r²SCAN run on Ga2O3 (space group R3m), neutral O vacancy (site 3 of 3), 35-atom cell finished: mean outward displacement of first-shell atoms from the defect site = 0.075 Å, maximum displacement of a host atom from its unrelaxed position = 0.318 Å
MACE-MPA-0 (machine-learned potential) run on Cu2Ti3CrS8 (space group #166), Te substitutional on S (next to 1 Cu and 3 Ti), site fraction 1/16 (remark: not the ground state) finished: energy of substitution = 1.41 eV
r²SCAN run on MoPt2Se5Te (space group #8) (remark: doubtful: it includes the strain energy of another functional's geometry) finished: enthalpy of formation = -0.36 eV/atom
HSE06 run on PtTe5, slab model of the (100) surface, ~10 Å thick, outermost Te replaced by Se finished: E_vac − EF = 5.54 eV
r²SCAN run on FeCo2Pt(110) surface (space group #99), 7.4 Å thick film finished: computed band gap Eg = 0.00 eV
r²SCAN run on TaW3S5Se3 (space group P3m1), Sb substituting for W (site 1 of 3), 1 in 9 finished: mean density of states in a window of roughly ±0.4 eV centred on EF = 0.260 states/eV per atom
r2SCAN+D3(BJ)-ATM run on YPdTl (space group #157), In substitutional on Tl, site fraction 1/9 finished: mean density of states in a window of roughly ±0.4 eV centred on EF = 0.577 states/eV per atom
MACE-MPA-0 (machine-learned potential) run on Mn3FeB2C2 (space group #6) (remark: doubtful: it relaxed to a cell whose proportions differ from the given one's by over 8%) finished: Voigt–Reuss–Hill shear modulus = 128.6 GPa, Hill Young's modulus EH = 323.5 GPa, highest Gamma-point phonon wavenumber of the calculated cell = 601.6 cm^-1, Mn3FeB4–Mn3FeC4 mixing energy (Pm endmembers as reference) = 39.50 meV atom⁻¹, Voigt-Reuss-Hill Poisson ratio ν_VRH = 0.258, polycrystalline P-wave velocity = 7.255 km/s
PBEsol run on V4AlSe8 (space group F-43m) finished: bulk modulus = 74 GPa
r²SCAN run on Pd5Sn (space group #155) finished: enthalpy of formation = -0.35 eV/atom
HSE06 run on Si5CGe4(010) surface (space group #8), 5.6 Å thick film (remark: doubtful) finished: E_vac − EF = 5.01 eV
LDA run on Cu4In3Sn (space group Pmm2), neutral Cu vacancy (next to 2 Cu, 3 In and 4 Sn), 32-atom cell finished: mean density of states in a window of roughly ±0.4 eV centred on EF = 0.330 states/eV per atom